Relaxed structures from a DFT study of the Si-terminated fluorite CoSi2(111) / 7 atomic planes of N-terminated rock-salt TaN(111) / Si-terminated fluorite CoSi2(111) junction

They can include metastable forms and reference structures, such as a clean host or a free molecule. Learned potentials proposed many of the starting structures, and made any amorphous part.

One of the parted halves (36 Co and 72 Si atoms), relaxed in r2SCAN with the first 54 atoms held:
108
Lattice="11.2537 0 0 -5.6269 9.746 0 0 0 46" pbc="T T F"
Si 0.916 1.516 34.425
Si 4.667 1.516 34.425
Si 8.418 1.516 34.425
Si -0.96 4.765 34.425
Si 2.792 4.765 34.425
Si 6.543 4.765 34.425
Si -2.835 8.014 34.425
Si 0.916 8.014 34.425
Si 4.667 8.014 34.425
Co 2.792 0.433 35.197
Co 6.543 0.433 35.197
Co 10.294 0.433 35.197
Co 0.916 3.682 35.197
Co 4.667 3.682 35.197
Co 8.418 3.682 35.197
Co -0.96 6.931 35.197
Co 2.792 6.931 35.197
Co 6.543 6.931 35.197
Si -0.96 2.599 35.969
Si 2.792 2.599 35.969
Si 6.543 2.599 35.969
Si -2.835 5.848 35.969
Si 0.916 5.848 35.969
Si 4.667 5.848 35.969
Si -4.711 9.096 35.969
Si -0.96 9.096 35.969
Si 2.792 9.096 35.969
Si 2.792 0.433 37.499
Si 6.543 0.433 37.499
Si 10.294 0.433 37.499
Si 0.916 3.682 37.499
Si 4.667 3.682 37.499
Si 8.418 3.682 37.499
Si -0.96 6.931 37.499
Si 2.792 6.931 37.499
Si 6.543 6.931 37.499
Co -0.96 2.599 38.271
Co 2.792 2.599 38.271
Co 6.543 2.599 38.271
Co -2.835 5.848 38.271
Co 0.916 5.848 38.271
Co 4.667 5.848 38.271
Co -4.711 9.096 38.271
Co -0.96 9.096 38.271
Co 2.792 9.096 38.271
Si 0.916 1.516 39.042
Si 4.667 1.516 39.042
Si 8.418 1.516 39.042
Si -0.96 4.765 39.042
Si 2.792 4.765 39.042
Si 6.543 4.765 39.042
Si -2.835 8.014 39.042
Si 0.916 8.014 39.042
Si 4.667 8.014 39.042
Si 2.805 0.446 28.408
Si 6.557 0.446 28.408
Si 10.306 0.445 28.409
Si 0.928 3.693 28.408
Si 4.681 3.694 28.408
Si 8.432 3.695 28.409
Si -0.947 6.943 28.408
Si 2.805 6.942 28.409
Si 6.556 6.943 28.409
Co -0.948 2.611 29.067
Co 2.805 2.611 29.066
Co 6.557 2.611 29.067
Co -2.822 5.861 29.067
Co 0.929 5.859 29.066
Co 4.68 5.859 29.067
Co -4.698 9.109 29.067
Co -0.945 9.109 29.066
Co 2.804 9.107 29.067
Si 0.929 1.528 29.828
Si 4.68 1.528 29.828
Si 8.431 1.527 29.829
Si -0.947 4.776 29.828
Si 2.804 4.775 29.828
Si 6.556 4.776 29.829
Si -2.822 8.026 29.828
Si 0.928 8.024 29.828
Si 4.68 8.025 29.829
Si -0.948 2.608 31.354
Si 2.804 2.608 31.353
Si 6.555 2.609 31.353
Si -2.823 5.857 31.354
Si 0.928 5.856 31.353
Si 4.679 5.857 31.354
Si -4.699 9.106 31.354
Si -0.947 9.106 31.353
Si 2.804 9.105 31.353
Co 0.929 1.527 32.131
Co 4.681 1.527 32.131
Co 8.431 1.526 32.132
Co -0.946 4.775 32.131
Co 2.805 4.775 32.131
Co 6.556 4.775 32.132
Co -2.822 8.024 32.131
Co 0.929 8.023 32.131
Co 4.68 8.024 32.132
Si 2.805 0.444 32.884
Si 6.556 0.444 32.884
Si 10.308 0.444 32.884
Si 0.929 3.692 32.884
Si 4.681 3.692 32.884
Si 8.432 3.692 32.884
Si -0.946 6.941 32.884
Si 2.805 6.941 32.884
Si 6.557 6.941 32.884
